DFT results

The reaction Hf-O + H2 → Hf-H + H-O of one molecule with one Hf-O bond in glassy HfSiO$_4$ (at one 2.24 Å bond picked as typical, with the attacked Hf bonded to 6 O, and the leaving O to 1 Si and 2 Hf at angles of 104° and 127° to the bond, at the transition state) was studied in r²SCAN+rVV10 (remark: a learned potential made the glass; the attacked bond doesn't fully break), where its imaginary vibrational frequency with the remaining glass atoms frozen equals 173 cm⁻¹, its Hf–O distance (attacked atom to leaving atom) equals 3.25 Å, its interatomic distance from the attacked Hf center to the attacking H of the reacting molecule equals 2.00 Å, its H–H separation between the attacking and transferring atoms of the molecule equals 1.27 Å and its interatomic distance between the departing O and the migrating H equals 1.04 Å.

Within HSE06 on r²SCAN geometries, an O atom (bonded to 1 Ga and 2 Zn; 3.51 Å from the defect) at an O vacancy holding one H (charge -1; as H on metal; the missing O was bonded to 1 In and 2 Zn; nearest metals Zn at 1.2 Å, In at 1.9 Å, Zn at 2.1 Å, Ga at 3.1 Å and Zn at 3.7 Å) in low-density a-InGaZnO$_4$ (ρ = 5.53 g/cm³) (remark: such values missed their lab check; a learned potential made the glass; metals trap two of the electrons, and in HSE06 such forms are almost never as stable as charge +1; includes a lasting rearrangement of the glass) is found to have a ¹⁷O QCC (C_Q) of 5.55 MHz.